{"compound": "the gas-phase dissociation Ga(hfac)⁺ → Ga⁺ + hfac", "system": "hfac: hexafluoroacetylacetonato", "method": "ωB97M-V//ωB97X-D3(BJ)", "remark": "not checked against measurements", "ΔE of dissociation at 0 K [eV]": 1.34}